According to r2SCAN+D3(BJ), ordered WSe₀.₅Te₁.₅ (No. 6) has a heat of formation of -0.21 eV per atom. According to GGA-PBE, a sheet of HgSiCSe (+6% biaxial strain in its plane) has an average nearest-neighbor distance ⟨dNN⟩ of 2.139 Å, a thickness t measured between outermost atomic centres of 3.150 Å, a smallest first-neighbour distance of mercury of 2.365 Å and a longest center-to-vertex distance in the Hg coordination polyhedron of 2.365 Å. At the GGA-PBEsol level, ordered YSc₀.₅Ga₀.₅N₂ (No. 160) shows a density of 5.895 g/cm3, an average nearest-neighbor distance ⟨dNN⟩ of 2.286 Å, a cell parameter a of 3.289 Å, a lattice constant c of 31.44 Å and a mean bond length between the Ga site and its 6 nearest neighbours of 2.224 Å. At the LAK level, Ba₃In₂O₅F₂ (No. 139) shows a calculated band gap of 2.53 eV. At the GGA-PBEsol level, LaScO3 (I4/mcm) (at 5 GPa) shows a cell parameter a of 5.586 Å, a lattice constant c of 8.058 Å, a density of 6.124 g/cm3, an average nearest-neighbor distance ⟨dNN⟩ of 2.119 Å, a smallest first-neighbour distance of lanthanum of 2.448 Å and a longest center-to-vertex distance in the La coordination polyhedron of 2.448 Å. Experimentally, LaScO3 (perovskite, Pnma) at ambient pressure has a density of 5.786 g/cm³ (from unit-cell volume). According to r²SCAN, TmAu (Pm-3m) has a largest single-site spin moment (m_max) of 1.490 Bohr magnetons. At the GGA-PBE level, Ca₂Mn₂N (No. 123) (under biaxial strain of +1% in the (001) plane, other dimensions fixed) (remark: doubtful: differences from other cells or methods may come from unequal k-meshes, smearings or other settings) shows a largest single-site spin moment (m_max) of 3.258 Bohr magnetons. At the revTPSS level, HfPtS₄ (No. 10) shows an orientationally averaged effective hole mass (harmonic average) of 0.557 m_0.